Computed values

Task: estimate the r²SCAN result for GaCsTeSe (C2/c).
Answer: volume per atom 36.7 Å³/atom

Task: estimate the r²SCAN result for Ti17O32 (C2/m).
Answer: volume per atom 11.3 Å³/atom

Task: estimate the r²SCAN result for In8Sc7CaTe16 (C2/m).
Answer: volume per atom 30.9 Å³/atom

Q: What does r2SCAN+rVV10 give for In4Zn9Mg3Li4S20 (P1)?
A: The volume per atom is 21.0 Å³/atom.

Q: What does r2SCAN+rVV10 give for Al4MgCuCsGe4S12 (I-4)?
A: The volume per atom is 22.9 Å³/atom.

Task: estimate the HSE06 result for Ti7Al7GeBO28 (P1) (no spin).
Answer: volume per atom 11.5 Å³/atom

Q: What does r²SCAN give for type-I clathrate Zn3Ba4Ge20?
A: The volume per atom is 23.1 Å³/atom.

Q: What does r²SCAN give for AlCaLiP2 (P2/m)?
A: The volume per atom is 19.3 Å³/atom.

Q: What does r²SCAN give for PtSmSb (F-43m)?
A: The volume per atom is 24.7 Å³/atom.

Task: estimate the r²SCAN result for V2MnSe3 (P6_3/mmc).
Answer: volume per atom 19.0 Å³/atom

Q: What does HSE06 give for ZrCuKS3 (P2_1/m)?
A: The volume per atom is 22.7 Å³/atom.

Task: estimate the r²SCAN result for TiZnCuKSe3S (P1).
Answer: volume per atom 27.7 Å³/atom